DFT results

transition-state theory on HSE06-D3(BJ)//r2SCAN+rVV10 predicts that the reaction O-Al(iBu)2* + H → O-Al(iBu)* + isobutane (ligand's removal by a hydrogen atom; following O-H* + Al(iBu)3 → O-Al(iBu)2* + isobutane; the grafted Al is bonded to one O and one OH of the surface) on hydroxylated α-cristobalite SiO<sub>2</sub>(101) (single silanols, 4.9 OH/nm²) (computational cell spanning 1.63 nm^2) (remark: not checked against measurements; a lower path may exist) has a log10 of the rate of crossing the barrier in s⁻¹ (from the gas at 1 Torr, per free site, 100 °C) of -6.7, a log10 of the rate of crossing the barrier in s⁻¹ (from the gas at 1 Torr, per free site, 200 °C) of -4.3, a log10 of the rate of crossing the barrier in s⁻¹ (from the gas at 1 Torr, per free site, 300 °C) of -2.8 and a log10 of the rate of crossing the barrier in s⁻¹ (from the gas at 1 Torr, per free site, 400 °C) of -1.7.